RbCa$_2$Cl$_5$ in Immm, under +3.6% shear between [010] and [100]
functional: PET-OMAD-S (machine-learned potential)
lowest zone-center optical phonon frequency (negative if imaginary): 38.19 cm-1

stannite Cu2CdSiTe4 in I-42m, +1.5% biaxial strain in the (001) plane
functional: HSE06
lowest zone-center optical phonon frequency (negative if imaginary): 45.19 cm-1

InAl$_3$Sb$_4$ in Amm2
functional: r2SCAN
lowest zone-center optical phonon frequency (negative if imaginary): 39.99 cm-1
isotropic average of the lattice thermal conductivity tensor at 300 K: 22.15 W/m·K
average lattice thermal conductivity of the isotopically pure crystal at 300 K: 22.52 W/m·K

SrNiBr$_6$ in R$\bar{3}$m
functional: PBEsol
lowest zone-center optical phonon frequency (negative if imaginary): -37.87 cm-1